First-principles data

Na4SiO4 in P-1 by r²SCAN => mass density 2.69 g/cc, energy above the convex hull of competing phases -71 meV/atom, cohesive energy (E_coh) 4.54 eV per atom; vs lab value: density = 2.5 g/cm³
SnIrTe in P21/c by r²SCAN => mass density 10.65 g/cc, energy above the convex hull of competing phases 2 meV/atom, cohesive energy (E_coh) 4.62 eV per atom
Ca2 Cu6 P5 in I4/mmm by r²SCAN => mass density 5.27 g/cc, energy above the convex hull of competing phases 1 meV/atom, cohesive energy (E_coh) 3.98 eV per atom, DOS(EF) 0.17 per eV per atom
Ru2 Ta1 Ti1 in Fm-3m by r²SCAN => mass density 11.87 g/cc, energy above the convex hull of competing phases 29 meV/atom, cohesive energy (E_coh) 6.92 eV per atom, DOS(EF) 0.78 per eV per atom